crystal; symmetry; functional; hyperbolic bandwidth [eV]; interband ε2 averaged over 800–2500 nm
ZnSc6Se3S2; C2/m; DFT-r2SCAN; 0.00; 21
yttrium gold sulfide (Y2AuS); Cmcm, No. 63; DFT-r2SCAN; 0.00; 28
Y3IrPt2Zn3; P-62m; DFT-r2SCAN; 0.00; 44
intermetallic BaSrPt2Ga4; Amm2, No. 38; DFT-r2SCAN; 0.00; 31
barium palladium silicide (Ba2Pd12Si7); P-6, No. 174; DFT-r2SCAN; 0.00; 46
intermetallic La2AgAuZn4; Amm2, No. 38; DFT-r2SCAN; 0.00; 42
intermetallic Ni5CuZn3; P-62m, No. 189; DFT-r2SCAN; 0.00; 36
intermetallic NiIn3; Pnma, No. 62; DFT-r2SCAN; 0.00; 56
strontium platinum silver antimonide (Sr2Pt3AgSb4); P-4m2, No. 115; DFT-r2SCAN; 0.00; 30
nickel aluminum arsenide (Ni9AlAs2); P4/mmm, No. 123; DFT-r2SCAN; 0.00; 50
CaAu2Sn2; P4/nmm; DFT-r2SCAN; 0.00; 29
rubidium chromium fluoride (RbCr3F9); P6/mmm, No. 191; r²SCAN+U; 1.91; 1.1
Mg3IrSn3; P63/mmc; DFT-r2SCAN; 0.00; 48
Pt2As; C2/m; DFT-r2SCAN; 0.00; 44
intermetallic Y4Ru3Au; P4/mmm, No. 123; DFT-r2SCAN; 0.00; 36
P3S2TeY6; C2/m, No. 12; DFT-r2SCAN; 0.00; 4.7